DFT results

PET-OMAD-S (machine-learned potential) run on CoNiSi₄ in P4/mmm, (101) face, d_slab = 9.3 Å finished: surface energy γ = 1.49 J/m2
DFT-LDA run on tetragonal tungsten disilicide finished: ΔHf = -0.43 eV atom⁻¹; vs experiment: formation enthalpy -93.5 kJ/mol (298 K)
optB88-vdW run on SnReS₄ in P6̄m2, As on the S site (next to 3 Re), 1 of 16 replaced finished: density of states N(E) averaged over approximately EF ± 0.4 eV = 0.323 states/eV per atom
DFT (PBEsol) run on GaAlAs₂ in P3m1 finished: ΔHf = -0.36 eV atom⁻¹